Mo2SbAs3O12 (Pm), temperature: 900, bands: hse06, carriers: electrons, doping: 19 / r2SCAN's bands fitted to HSE06's (without spin-orbit coupling) / band gap of the bands used, in HSE06 3.11 eV
RbK2Ag3As2 (R-3m), temperature: 600, bands: hse06, carriers: holes, doping: 19 / r2SCAN's bands fitted to HSE06's (without spin-orbit coupling) / band gap of the bands used, in HSE06 1.62 eV
ZnInAsS (R3m), temperature: 600, bands: hse06, carriers: holes, doping: 19 / r2SCAN's bands fitted to HSE06's (without spin-orbit coupling) / band gap of the bands used, in HSE06 0.90 eV
InBiS3 (P2_1/m), temperature: 600, bands: hse06, carriers: electrons, doping: 19 / r2SCAN's bands fitted to HSE06's (without spin-orbit coupling) / band gap of the bands used, in HSE06 1.96 eV
Ca2AsBr (R-3m), temperature: 900, bands: hse06, carriers: holes, doping: 19 / r2SCAN's bands fitted to HSE06's (without spin-orbit coupling) / band gap of the bands used, in HSE06 2.13 eV